Task: estimate the r2SCAN+rVV10 result for aniline adsorbed on bare AlN(10-10) (coverage 1.08 per nm², intact).
Answer: adsorbate charge state from Bader charge analysis (net charge, electron gain negative) -0.08 e and E_vac(after adsorption) − E_vac(before adsorption) -1.19 eV

Task: estimate the rev-vdW-DF2 result for HF adsorbed on Ru(0001) precovered with 5.9 I per nm² (1.02 nm² cell).
Answer: sum of net atomic Bader charges over the adsorbate -0.06 e, Δφ on adsorption 0.00 eV and wavenumber of the stiffest harmonic adsorbate mode 3409 1/cm

Q: What does rev-vdW-DF2 give for CHCHC* on mixed Ru/Si-terminated RuSi(110) (CsCl structure)?
A: The sum of net atomic Bader charges over the adsorbate is -1.74 e, the Δφ on adsorption at 0.97 nm² per adsorbate is -0.36 eV and the wavenumber of the stiffest harmonic adsorbate mode is 3037 1/cm.

Task: estimate the rev-vdW-DF2 result for the CH₃O/Ni(111) adsorption system.
Answer: sum of net atomic Bader charges over the adsorbate -0.49 e, Δφ on adsorption at 0.85 nm² per adsorbate -0.67 eV and wavenumber of the stiffest harmonic adsorbate mode 3016 1/cm

Task: estimate the r2SCAN+rVV10 result for a freestanding MoS₂ monolayer with adsorbed WF₆ (molecular adsorbate, areal density 0.72 nm⁻²).
Answer: adsorbate charge state from Bader charge analysis (net charge, electron gain negative) -0.04 e and E_vac(after adsorption) − E_vac(before adsorption) -0.01 eV

Q: What does rev-vdW-DF2 give for NH₂* on the Mo/N-terminated β-Mo₂N(001) surface?
A: The sum of net atomic Bader charges over the adsorbate is -0.49 e, the Δφ on adsorption at 1.08 nm² per adsorbate is -0.23 eV and the wavenumber of the stiffest harmonic adsorbate mode is 3441 1/cm.

Q: What does r2SCAN+rVV10 give for BCl₃ adsorbed on hydroxylated rutile SnO₂(110), with 4.7 terminal OH and 4.7 bridging OH per nm² (molecular adsorbate, areal density 0.78 nm⁻²)?
A: The adsorbate charge state from Bader charge analysis (net charge, electron gain negative) is 0.03 e and the E_vac(after adsorption) − E_vac(before adsorption) is 0.94 eV.

Q: What does rev-vdW-DF2 give for HCO adsorbed on RhSi(011) (MnP type, b < a < c setting) with Si termination?
A: The sum of net atomic Bader charges over the adsorbate is -0.62 e, the Δφ on adsorption at 1.58 nm² per adsorbate is -0.07 eV and the wavenumber of the stiffest harmonic adsorbate mode is 2948 1/cm.

Q: What does rev-vdW-DF2 give for CHNCC adsorbed on CoAl(110) exposing both Al and Co atoms?
A: The sum of net atomic Bader charges over the adsorbate is -1.50 e, the Δφ on adsorption at 0.91 nm² per adsorbate is 0.11 eV and the wavenumber of the stiffest harmonic adsorbate mode is 2975 1/cm.

Q: What does rev-vdW-DF2 give for AlH* on Al-terminated Al₃Ti(110)?
A: The sum of net atomic Bader charges over the adsorbate is -0.15 e, the Δφ on adsorption at 1.4 nm² per adsorbate is 0.07 eV and the wavenumber of the stiffest harmonic adsorbate mode is 1835 1/cm.

Q: What does r2SCAN+rVV10 give for NiCp2 adsorbed on fluorinated monoclinic HfO2(-111), with 18.3 F per nm² (molecular adsorbate, areal density 0.76 nm⁻²) (remark: the surface is metastable, as it has a lower form; a bond of the surface opens)?
A: The adsorbate charge state from Bader charge analysis (net charge, electron gain negative) is 0.12 e, the E_vac(after adsorption) − E_vac(before adsorption) is -0.48 eV and the unsigned net spin moment of the adsorbate by Hirshfeld population analysis is 1.92 Bohr magnetons.

Q: What does r2SCAN+rVV10 give for HfCl₄ on the bare NiO(100) surface (molecular adsorbate, areal density 0.73 nm⁻²) (remark: no Hubbard U)?
A: The adsorbate charge state from Bader charge analysis (net charge, electron gain negative) is -0.11 e, the E_vac(after adsorption) − E_vac(before adsorption) is 0.47 eV and the unsigned net spin moment of the adsorbate by Hirshfeld population analysis is 0.01 Bohr magnetons.